[r2SCAN+U] tetragonal BaF6Fe (I4/mmm, No. 139): valence band edge splitting ΔEv between spin channels = 1.11 eV, opposite-spin CBM relative to the overall CBM = 2.01 eV
[r2SCAN+U] columbite-type NiO6V2: valence band edge splitting ΔEv between spin channels = 0.12 eV, opposite-spin CBM relative to the overall CBM = 0.08 eV
[r2SCAN+U] orthorhombic MnO8SbV2 (Cmmm, No. 65): valence band edge splitting ΔEv between spin channels = 1.07 eV, opposite-spin CBM relative to the overall CBM = 1.31 eV
[r2SCAN+rVV10] monoclinic Eu2I5K (P21/c, No. 14): valence band edge splitting ΔEv between spin channels = 2.50 eV, opposite-spin CBM relative to the overall CBM = 0.42 eV
[r2SCAN+rVV10] monoclinic Br8PaZn2 (C2/m, No. 12): valence band edge splitting ΔEv between spin channels = 2.15 eV, opposite-spin CBM relative to the overall CBM = 0.47 eV
[r2SCAN+rVV10] monoclinic AgBr6GdNa2 (C2, No. 5): valence band edge splitting ΔEv between spin channels = 0.02 eV, opposite-spin CBM relative to the overall CBM = 0.97 eV
[r2SCAN+rVV10] Rb5Te2Br2 (Cmce): valence band edge splitting ΔEv between spin channels = 0.64 eV, opposite-spin CBM relative to the overall CBM = 1.06 eV
[r2SCAN+U] cubic BaO4Pu2 (Fd-3m, No. 227): valence band edge splitting ΔEv between spin channels = 3.30 eV, opposite-spin CBM relative to the overall CBM = 0.39 eV
[r2SCAN+U] triclinic Mo3O16P3 (P-1, No. 2): valence band edge splitting ΔEv between spin channels = 1.34 eV, opposite-spin CBM relative to the overall CBM = 0.08 eV
[r2SCAN+U] monoclinic AlBa2CuF9 (P21, No. 4): valence band edge splitting ΔEv between spin channels = 0.49 eV, opposite-spin CBM relative to the overall CBM = 3.55 eV
[r2SCAN+U] rhombohedral Br6CaPu (R-3, No. 148): valence band edge splitting ΔEv between spin channels = 0.25 eV, opposite-spin CBM relative to the overall CBM = 1.24 eV
[r2SCAN+rVV10] monoclinic PuRbSe3Sn (P21/m, No. 11): valence band edge splitting ΔEv between spin channels = 0.58 eV, opposite-spin CBM relative to the overall CBM = 0.12 eV
[r2SCAN+U] trigonal CeF6NiRb (P-31c, No. 163): valence band edge splitting ΔEv between spin channels = 3.05 eV, opposite-spin CBM relative to the overall CBM = 0.12 eV
[r2SCAN meta-GGA] Sr6V9O2S22 (P-1): valence band edge splitting ΔEv between spin channels = 0.27 eV, opposite-spin CBM relative to the overall CBM = 0.41 eV
[r2SCAN+U+rVV10] cubic Cl8MnTl6 (Fm-3m, No. 225): valence band edge splitting ΔEv between spin channels = 0.15 eV, opposite-spin CBM relative to the overall CBM = 0.01 eV
[r2SCAN+U] rhombohedral Ce4MoO10 (R-3m, No. 166): valence band edge splitting ΔEv between spin channels = 1.04 eV, opposite-spin CBM relative to the overall CBM = 0.01 eV
[r2SCAN meta-GGA] triclinic B4Bi4O14 (P-1, No. 2): valence band edge splitting ΔEv between spin channels = 0.01 eV, opposite-spin CBM relative to the overall CBM = 2.13 eV
[r2SCAN+U] monoclinic Cr3Li4MnO16P4 (Pm, No. 6): valence band edge splitting ΔEv between spin channels = 0.02 eV, opposite-spin CBM relative to the overall CBM = 0.27 eV
[r2SCAN+U] monoclinic MgO8V4 (Pm, No. 6): valence band edge splitting ΔEv between spin channels = 2.39 eV, opposite-spin CBM relative to the overall CBM = 0.94 eV
[r2SCAN+U] monoclinic K4MoNp3O12 (C2/m, No. 12): valence band edge splitting ΔEv between spin channels = 1.38 eV, opposite-spin CBM relative to the overall CBM = 0.12 eV
[r2SCAN meta-GGA] orthorhombic CuEuS2ScSe (Cmcm, No. 63): valence band edge splitting ΔEv between spin channels = 0.94 eV, opposite-spin CBM relative to the overall CBM = 0.01 eV
[r2SCAN+U] Mg30NiVO32 (P4/mmm): valence band edge splitting ΔEv between spin channels = 3.02 eV, opposite-spin CBM relative to the overall CBM = 0.82 eV
[r2SCAN+U] orthorhombic BaKMnO4 (Pnma, No. 62): valence band edge splitting ΔEv between spin channels = 1.26 eV, opposite-spin CBM relative to the overall CBM = 0.78 eV
[r2SCAN+U] triclinic Br8PuSn2Tl (P-1, No. 2): valence band edge splitting ΔEv between spin channels = 0.23 eV, opposite-spin CBM relative to the overall CBM = 1.31 eV